Simulation summary

1. formic acid (CH2O2) (space group Pna21): r2SCAN+rVV10 crystal density 1.69 g/cm³, formation energy with respect to competing phases 119 meV atom⁻¹, cohesive energy 4.55 eV per atom
2. BaBiO2Cl (space group Cmcm): r2SCAN+rVV10 crystal density 6.39 g/cm³, formation energy with respect to competing phases -62 meV atom⁻¹, cohesive energy 4.66 eV per atom
3. AuScO2 (space group P63/mmc): PBEsol crystal density 8.40 g/cm³
4. orthorhombic AgBaYTe$_{3}$ (space group No. 63): r2SCAN+rVV10 crystal density 6.19 g/cm³, formation energy with respect to competing phases -32 meV atom⁻¹, cohesive energy 4.37 eV per atom
5. tetragonal SrGa$_{2}$Te$_{4}$ (space group No. 97): r²SCAN crystal density 5.22 g/cm³, formation energy with respect to competing phases 12 meV atom⁻¹, cohesive energy 3.24 eV per atom
6. diaspore (AlO(OH)) (space group No. 62): r²SCAN crystal density 3.40 g/cm³, formation energy with respect to competing phases -22 meV atom⁻¹, cohesive energy 5.39 eV per atom; vs expt.: density = 3.4 g/cm³ (diaspore)
7. Pd7TlB (space group F-43m): r²SCAN crystal density 11.85 g/cm³, cohesive energy 4.34 eV per atom, density of states at the Fermi energy 0.44 per eV per atom
8. tetragonal Li$_{2}$CaTa$_{2}$O$_{7}$ (space group No. 139): r²SCAN crystal density 6.27 g/cm³, formation energy with respect to competing phases 31 meV atom⁻¹, cohesive energy 6.44 eV per atom
9. orthorhombic FePd$_{4}$P (space group No. 63): r²SCAN crystal density 9.70 g/cm³, formation energy with respect to competing phases 123 meV atom⁻¹, cohesive energy 4.34 eV per atom, density of states at the Fermi energy 0.52 per eV per atom
10. cubic Sr$_{4}$PbFe$_{3}$O$_{12}$ (space group No. 204): PBE crystal density 6.00 g/cm³, formation energy with respect to competing phases 78 meV atom⁻¹, cohesive energy 4.92 eV per atom, density of states at the Fermi energy 0.12 per eV per atom
11. orthorhombic V$_{2}$RhIr (space group No. 47): r²SCAN crystal density 12.20 g/cm³, formation energy with respect to competing phases 2 meV atom⁻¹, cohesive energy 6.01 eV per atom, density of states at the Fermi energy 0.40 per eV per atom
12. cubic Na$_{2}$PdPb (space group No. 216): PBE crystal density 6.74 g/cm³, cohesive energy 2.38 eV per atom, density of states at the Fermi energy 0.46 per eV per atom